Calculated properties

compound, system, method, remark, transition-state energy referenced to the vapour-phase reactant [eV]
elementary step H2O* → OH* + H* on CH2CHCH2-covered Ir(211) with 1.8 preadsorbed CH2CHCH2 per nm², surface cell area 1.09 nm², r²SCAN+rVV10//rev-vdW-DF2, the same calculation in rev-vdW-DF2 missed its lab check on clean surfaces' barriers; any barrier to entering the layer is left out, -0.17
reaction HCOOH* → HCO* + OH* on Ru(0001) precovered with 1.3 cod per nm², "1.59 nm² cell, cod: 1,5-cyclooctadiene", rev-vdW-DF2, this method missed its lab check on clean surfaces' barriers; any barrier to entering the layer is left out, -0.57
"Al(CH3)3(ads) → Al(CH3)2(ads) + CH3(ads) on Cl-covered Mo(110), initial Cl coverage 5.3 atoms nm⁻²", surface cell area 1.12 nm², RPBE//rev-vdW-DF2, "the layer rearranges into a higher form than its reference, and a lower one may exist", 0.55